Computed values

Within DLPNO-CCSD(T)/CBS//B3LYP-D4 plus ωB97M-V/SMD solvation, the aqueous reaction HF + H11N5Si3 (SMILES N[Si]1(N)N[SiH2]N[SiH2]N1) → SiF(NH2)2(NHSiH2NHSiH2NH2) (undissociated molecules at 1 mol/L in pure water, no explicit solvent) (remark: checked against only a few measurements; the continuum hydrates HF too weakly) is found to have a reaction Gibbs energy Δ_rG at 25 °C of -63.2 kJ mol⁻¹.
Within PBE0-D3(BJ)//ωB97X-D3(BJ), the gas-phase dissociative ionization e⁻ + AlMe2(dmp) → AlMe2 + dmp⁺ (rearranged) + 2 e⁻ (dmp: 3-dimethylaminopropyl) (remark: not checked against measurements) is found to have a thermochemical onset at 0 K of 9.23 eV.
NaCl-type GaN with 8.33% Ca and 8.33% Hf substitution on the cation sublattice (stress-free, one quasi-random Ga40Ca4Hf4N48 cell) was studied in HSE06 on r2SCAN+rVV10 geometries (remark: not checked against measurements), where its valence band top measured from that of the wurtzite phase, using anion alignment equals 0.13 eV and its conduction-band offset relative to the wurtzite phase, aligned at the anions equals -0.15 eV.
Within r2SCAN+rVV10, a short-circuited capacitor of (001)-oriented monoclinic Hf₀.₅Zr₀.₅O₂ (space group P21/c) with (0001)-oriented ruthenium electrodes (8 cation planes thick, ordered alloy, clamped to the polar phase's lattice, twofold axis a along the polar phase's long axis, hcp Ru strained to fit the film, abrupt single-domain model, at the narrower of its two interfaces) (remark: not checked against measurements; the electrode is strained by up to 5.9%) is found to have a d_int (last cation plane of the film to first plane of the electrode) of 2.79 Å, an intralayer buckling of the electrode's 1st layer of 0.25 Å, an electrode Bader charge (half nearest the interface) of 0.51 e/nm², an average Bader charge of the film's outermost O atoms of -1.23 e and a Δz_max of the film's O beyond its outermost cations of 1.07 Å.
Within r2SCAN+rVV10, the 8-formula-unit CaTiO₃ perovskite supercell with 1 Mg substituted for Ti and 2 La for Ca (lowest arrangement found, stress-free, space group P1, pseudocubic axes a ≤ b ≤ c) (remark: not checked against measurements; the perovskite cell's tilts and polarity may come from its cation order) is found to have an average inter-octahedral bond angle at the shared anions of 155.1 ° and a largest departure of a unit-cell angle from 90° of 0.7 °.
O interstitial near the amorphous Al₂O₃/amorphous InGaZnO₄ interface (0.8 Å into the amorphous InGaZnO4 from interface 1, bonded to 1 O at charge +2, bonded to 1 Al + 1 Ga + 1 Zn at charge -2) was studied in HSE06 hybrid DFT (remark: one site in one model; a metastable level; the glass itself may hold the carrier; includes a wider rearrangement of the stack; the defect moves or rebonds away from this site; not converged with the cell's size; this method missed its lab check; includes rebonding), where its configuration coordinate displacement ΔQ for the 0/-1 transition equals 36.1 amu^½ Å.
Within r2SCAN+rVV10, a surface O atom (bonded to H and Al, and to Sn of the adsorbate; donating 2 H bonds to O; 0.4 Å above the adsorbate-free surface's top heavy atom) beside intact adsorbed SnBr4 on hydroxylated alpha-phase Al₂O₃ (0001) with 15.3 × 10¹⁴ bridging OH groups per cm² (coverage 0.73 per nm²) (remark: a bond of the surface opens) is found to have an O-H bond distance of 1.00 Å, an O-Al bond distance of 1.98 Å, a distance from surface O to the bonded Sn atom of the adsorbate of 2.08 Å and a minimum hydrogen–acceptor distance in hydrogen bonds donated to oxygen of 1.82 Å.
Sr/Ta co-substituted Pca2₁ ZrO₂ (Sr on 3.12% of cation sites, Ta on 6.25% of cation sites) (stress-free, one quasi-random Zr29Ta2SrO64 cell) was studied in HSE06 hybrid DFT (remark: not checked against measurements), where its mean optical dielectric constant equals 4.69.
Within r2SCAN meta-GGA, interstitial H at the coincidence interface of B20 CoSi(001) with Ru(0001) (one solute atom per 0.96 nm², matched at 5:15 surface cells, rotated by 11.6°, Ru strained by 2.5% and -1.4%) (remark: this method missed its lab check; an idealized interface, with no sites tried inside the Ru; the host has moments that may be an artifact; the interface was relaxed in a higher electronic state; the conductor would break within itself first) is found to have a change in ideal work of separation per segregant atom, Rice-Wang thermodynamic model, segregant on the CoSi fracture surface (negative if embrittling) of -0.49 eV and a shift in the work of separation per unit interface area due to segregation, for cleavage leaving the solute on CoSi of -0.08 J m-2.
the gas-phase reaction Cu(acac)2 + H2 → CuH(acac) + Hacac (acac: acetylacetonato) was studied in ωB97M(2)//PBE0-D3(BJ) (remark: not checked against measurements), where its 298 K reaction enthalpy equals 138.0 kJ mol⁻¹.
Within rev-vdW-DF2, O_ad on free-standing monolayer PdS₂ (pentagonal) (remark: not checked against measurements) is found to have a binding energy of the free neutral atom to the sheet (positive if bound) of 4.15 eV.
Within GGA-PBEsol, randomly placed interstitial O atoms in Ru [P63/mmc] (3.1 per 100 lattice sites) is found to have an atomic RMSD from ideal lattice sites of 0.11 Å, a largest principal strain against the perfect crystal at equal volume (in any cell, uncertain by up to 2 points) of 0.6 % and an average number of ruthenium atoms coordinating an interstitial of 4.
Within RPBE, Ti at the Σ5 (001) twist grain boundary in fcc Ir (one solute atom per 0.74 nm²) (remark: the same calculation in r2SCAN missed its lab check) is found to have an energy change on moving the solute from a substitutional site in bulk Ir to the most stable segregation site of -0.17 eV.
Within DFT-LDA, Hf₀.₅Zr₀.₅O₂ + 3.12 at.% Mg (cation basis), orthorhombic Pbca, antipolar, with 1.56% of O sites empty to balance the dopant charge (clamped to the polar phase's (111) plane at +1% biaxial strain, in its own lowest orientation, one quasi-random Zr16Hf15MgO63 cell) (remark: not checked against measurements) is found to have a shortest axis of the pseudocubic unit cell of 5.001 Å, a middle pseudocubic lattice parameter of 5.042 Å and a longest pseudocubic lattice parameter of 5.217 Å.
Within HSE06 on r2SCAN geometries, an O atom (bonded to 2 In and 2 Zn; 2.65 Å from the defect) at interstitial H (charge +1; as a hydroxyl; nearest metals Ga at 2.4 Å, Zn at 2.5 Å, Zn at 2.7 Å, Zn at 2.8 Å and Ga at 2.9 Å) in amorphous form of InGaZnO₄ (remark: such values missed their lab check; a learned potential made the glass; includes a lasting rearrangement of the glass; the sign means little, as η is near 1) is found to have a C_Q (e²qQ/h) of ¹⁷O of -2.86 MHz.
the aqueous half-reaction [MoOF(OH)4]²⁻ + H⁺ + e⁻ ⇌ [MoF(OH)5]²⁻ was studied in LC-ωPBE-D3(BJ)/SMD//B3LYP-D4 with no outer waters (remark: the same calculation in ωB97M-V/SMD missed its lab check; the method's mean absolute error on like measurements is 0.44 V), where its standard reduction potential vs. SHE equals -0.22 V.
Within ωB97M-V//ωB97X-D3(BJ), the gas-phase ion-pair formation e⁻ + MoCl2(NCMe) → MoCl2⁻ + MeCN⁺ + e⁻ (NCMe: acetonitrile) (remark: not checked against measurements) is found to have a thermochemical onset at 0 K of 11.09 eV.
Within DD-PBE0, O interstitial in amorphous In-Ga-Zn-O (In:Ga:Zn = 3:1:1) (at a site where it rests at charge 0 as a peroxide ion, with O bonded to In at 2.19 Å, In at 2.25 Å, and O bonded to Zn at 2.05 Å, In at 2.23 Å, Fermi level at the conduction band minimum, against ½O2) (remark: a learned potential made the glass; not checked against measurements, and a related check on crystals missed; one site in one model) is found to have a formation energy in charge state 0 of 0.87 eV.
Within HSE06 on r2SCAN+rVV10 geometries, Hf₀.₅Zr₀.₅O₂ + 6.25 at.% Y (cation basis), orthorhombic Pbca, antipolar, with 1.56% of O sites empty to balance the dopant charge (clamped to the polar phase's (001) plane at +1% biaxial strain, in its own lowest orientation, one quasi-random Hf15Zr15Y2O63 cell) (remark: not checked against measurements) is found to have a relative energy with respect to the ferroelectric Pca2_1 film of -7.6 meV per formula unit.
the gas-phase dissociative ionization e⁻ + Nb(NH2)3 → Nb(NH2)2 + NH2⁺ + 2 e⁻ was studied in B2GP-PLYP-D3(BJ)//ωB97X-D3(BJ) (remark: not checked against measurements), where its thermochemical onset at 0 K equals 15.01 eV.
NH3 adsorbed on bare monoclinic HfO2(-111) (coverage 0.76 per nm², intact) was studied in RPBE-D3//r2SCAN+rVV10, where its adsorption energy (negative if bound) equals -1.21 eV.
Within HSE06 hybrid DFT, a vacant O site near the interface of (001)-oriented monoclinic ZrO₂ on amorphous SiO₂ (5.9 Å into the monoclinic ZrO2 from interface 1, at a site bonded to 3 Zr, Fermi level at the VBM of monoclinic ZrO2, against O2 molecules) (remark: one site in one model; not checked against measurements) is found to have a defect formation energy in charge state +2 of -1.28 eV, a defect formation energy in charge state +1 of 2.29 eV, a defect formation energy in charge state 0 of 6.35 eV, a defect formation energy in charge state -1 of 11.40 eV and a defect formation energy in charge state -2 of 16.66 eV.
Within r2SCAN meta-GGA, an O atom (bonded to 1 In and 2 Ga at 1.85 to 2.23 Å) in amorphous indium gallium zinc oxide with an atomic ratio of In:Ga:Zn = 1:3:2 (defect-free, quenched sample 2) (remark: such values missed their lab check; a learned potential made the glass) is found to have a C_Q (e²qQ/h) of ¹⁷O of 4.84 MHz and a quadrupolar asymmetry of 0.41.
Within ωB97M-V/SMD//B3LYP-D4 with no outer waters, the aqueous conversion of [Al(C4H2O4)(H2O)4]⁺ (octahedral, singlet, ligand bound by 2 carboxyl O) to [Al(C4H2O4)(H2O)5]⁺ (octahedral, singlet, ligand bound by 1 carboxyl O) (balanced by liquid water; ligand, in any protonation state: maleate) (remark: not checked against measurements) is found to have a standard free energy change ΔG° at 25 °C of 10.9 kJ mol⁻¹.
Within GGA-PBEsol, the coincidence interface of IrAl(110) with Ta-terminated WC-type TaN(0001) (matched at 9:16 surface cells, rotated by 5.9°, TaN strained by -0.4% and -4.2%) (remark: not checked against measurements; an idealized interface; the partner is strained, as a thick film wouldn't be) is found to have a work of separation on the IrAl side of the interface, with the IrAl interfacial layer left behind of 4.01 J m-2.
Within r2SCAN + transition-state theory with a kT/h prefactor, a near-interface Si dangling bond backed by three Si, HfO₂ on Si(001) (0.6 Å into the Si from interface 1, the upper (001) face of Si against HfO2, total charge 0, reaction: Si-H → bare Si + H in a nearby bond) (remark: one path at one site in one model; the products have a lower arrangement; the same calculation in HSE06 missed its lab check) is found to have a log10(k_rev/s⁻¹) with zero-point energy correction at 125 °C of 6.7 and a log10(k_rev/s⁻¹) with zero-point energy correction at 400 °C of 9.5.
the reaction SiHCH3* → CH3* + SiH* on Si-terminated CoSi2(111) was studied in r2SCAN+rVV10//rev-vdW-DF2 (remark: the same calculation in rev-vdW-DF2 missed its lab check), where its activation energy (E_a) relative to the adsorbed reactant state equals 1.37 eV.
Within DD-PBE0 on HSE06 geometries, the Al_Si-F_O associate in quartz (silica) [P3₂21] (charge +1, spin 1/2, about C1 symmetry) (remark: HSE06, which gave the structure, may spread the hole too far) is found to have a summed spin population Σρ(Al) of -0.02 electrons, a summed spin population Σρ(F) of 0.00 electrons, a summed spin population Σρ(O) of 1.04 electrons and a summed spin population Σρ(Si) of -0.01 electrons.
the gas-phase dissociative ionization e⁻ + RuEt(CO)2 → Ru(CO)2⁺ + C2H5 + 2 e⁻ was studied in ωB97M-V//ωB97X-D3(BJ) (remark: not checked against measurements), where its thermochemical onset at 0 K equals 9.83 eV.
electron-impact dissociative attachment of HfCl₄(AsH₃) gas forming HfCl₃(AsH₃) and Cl⁻ was studied in B2GP-PLYP-D3(BJ)//ωB97X-D3(BJ) (remark: not checked against measurements), where its thermochemical onset at 0 K equals 1.67 eV.
Within GGA-PBEsol, the 8-formula-unit SrTiO₃ perovskite supercell with 1 La substituted for Sr and 1 Al for Ti (one quasi-random cell, stress-free, space group P1, pseudocubic axes a ≤ b ≤ c) (remark: not checked against measurements; omits the quantum motion that keeps real SrTiO3 non-polar; includes local shifts around the defects) is found to have an average a-axis polar displacement of titanium atoms of 0.002 Å, an average b-axis polar displacement of titanium atoms of 0.015 Å and a mean polar off-centring of titanium along the c axis of 0.019 Å.
the loss of one H atom from adsorbed BH₃ to the Mo(110) surface, leaving BH₂* and H*, at a bromine precoverage of 6.2 atoms per nm² (1.12 nm² cell) was studied in rev-vdW-DF2 (remark: this method missed its lab check on clean surfaces' barriers; any barrier to entering the layer is left out), where its energy of the activated complex relative to the reactant in the gas phase equals -2.16 eV.